First-principles data

IrTeI (P-3m1) was studied in r²SCAN+rVV10, where its heat of formation equals -0.2 eV/atom.

Within r²SCAN+rVV10, HgGaAlSe4 (I-4, tetragonal) is found to have a heat of formation of -0.7 eV/atom.

Within r²SCAN+rVV10, TaWO5I (Cm, monoclinic) is found to have a heat of formation of -2.3 eV/atom.

Ga3O3(BO3) (P63/m, hexagonal) was studied in r²SCAN, where its heat of formation equals -2.2 eV/atom.

NH3OF4 (P1, triclinic) was studied in r²SCAN+rVV10, where its heat of formation equals -1.3 eV/atom.

AuAlSe2 (I-42d) was studied in r²SCAN, where its heat of formation equals -0.6 eV/atom.

BaMg2In2 (I4/mmm, tetragonal) was studied in r²SCAN, where its heat of formation equals -0.4 eV/atom.

Within r²SCAN+rVV10, Ba3RhN3 (P63/m, hexagonal) is found to have a heat of formation of -0.6 eV/atom.

Within r²SCAN+rVV10, ordered Rb0.5Na0.5ScO2 (P2/m, monoclinic) is found to have a heat of formation of -3.0 eV/atom.

Within r²SCAN, KLa4Ti3NbO15 (P-3, trigonal) is found to have a heat of formation of -3.5 eV/atom.

SnNbS4 (P-3m1, trigonal) was studied in r²SCAN, where its heat of formation equals -0.8 eV/atom.

Within r²SCAN, Ni3ZnC (Pm-3m) is found to have a heat of formation of 0.0 eV/atom.